Calculated properties

## Y4SiGe3 (space group Cm)
WC results
remark: doubtful: it includes the strain energy of another functional's geometry
energy of mixing from YSi and YGe in the Cmcm structure: 4.437 meV/atom

## Cs2TlIrCl6 (space group Fm-3m)
DFT (r2SCAN) results
remark: doubtful: two programs disagree under PBEsol
hole mass (harmonic mean over directions): 3.125 m_e

## Sr2SnO3F2 (space group P4/nmm)
DFT-PBEsol results
bulk modulus: 87 GPa

## MgCdZn2Se4 (space group Pmm2)
DFT-PBEsol results
bulk modulus: 57 GPa

## KCdIrH6 (space group F-43m)
DFT (r2SCAN) results
formation energy: -0.20 eV/atom

## LiMgSb (space group P6_3mc)
r²SCAN0 results
computed band gap: 2.55 eV

## Ca3GeS4 (space group Pmm2)
rev-vdW-DF2 results
formation energy: -1.85 eV/atom

## B3As2Sb (space group I-4m2), at 10 GPa
rMS-RPBEl results
volume: 14.3 Å³/atom

## GaAlN2 (space group P3m1), under an applied pressure of 12 GPa
PET-OMAD-S (machine-learned potential) results
volume: 10.3 Å³/atom

## CsCl-type ruthenium monosilicide
PET-OMAD-S (machine-learned potential) results
volume: 12.3 Å³/atom

## Cu2Al2TeSeS2 (space group P1)
DFT (LDA) results
electron effective mass: 0.18 m_e

## HgCdC4N4S4 (space group I-4), uniaxial strain ∥ [100]: +1.5%
DFT-PBEsol results
volume: 21.4 Å³/atom